When a P-for-N substitution neighboring a Mn-for-Ga substitution in wurtzite GaN (charge +1, spin 3/2, about Cs symmetry, nucleus: Ga with 4 N at 1.93 to 1.95 Å, 3.29 Å from the atom with the most spin, mean of 2 alike) is calculated with HSE06, the ⁶⁹Ga nuclear quadrupole coupling eQV_zz/h is 6.74 MHz, the asymmetry of the EFG tensor is 0.84, the atomic spin population (Voronoi partitioning) is 0.011 electrons, the s-projected spin magnetization within the atom's PAW sphere is 0.004 electrons, the p-orbital spin population in the atom's PAW sphere is 0.006 electrons and the integrated d spin density inside the atomic PAW sphere is 0.002 electrons. We ran HSE06 on a F-for-O substitution neighboring a Ca-for-Ga substitution in beta-Ga₂O₃ (charge +1, spin 1/2, on the O site with 3 Ga at a mean 1.91 Å and the Ga site with 6 O at a mean 2.00 Å, about C1 symmetry, nucleus: Ga with 6 O at 1.94 to 2.08 Å, 4.4 Å from the atom with the most spin) and found that its ⁶⁹Ga nuclear quadrupole coupling eQV_zz/h is 12.0 MHz, its asymmetry of the EFG tensor is 0.21, its atomic spin population (Voronoi partitioning) is 0.000 electrons and its integrated d spin density inside the atomic PAW sphere is 0.001 electrons.